DFT results

| Crystal | Space group | Functional | Result |
|---|---|---|---|
| ordered AuTe0.5S1.5 | Cc, #9 | HISS | calculated smallest direct gap 1.891 eV |
| Ca2ZnNSb | P4/mmm | WC | calculated band gap 0.00 eV |